Computed values

Task: estimate the r²SCAN and r²SCAN+rVV10 result for tetragonal Cu2MoTe4 in I-42m.
Answer: max. polar LO freq. 278 cm-1

Q: What does r2SCAN give for tetragonal MnGaGe in P4/nmm (at 300 K) (remark: metallic, and in good metals electrons carry most of the heat; the lattice part leaves out scattering by electrons, so may be too high)?
A: The Wiedemann–Franz estimate of the electron thermal conductivity in PBEsol at 300 K is 8.3 W/mK, the phonon thermal conductivity is 5.2 W/mK, the lattice thermal conductivity κ_pure of isotopically pure material is 5.2 W/mK, the lattice thermal conductivity of a polycrystal with 100 nm grains is 3.8 W/mK, the thermal diffusivity of the lattice is 2.1 mm²/s, the isochoric heat capacity Cv is 2.43 MJ/(m³ K) and the heat-capacity-weighted anharmonic linewidth-to-frequency ratio in percent is 2.4.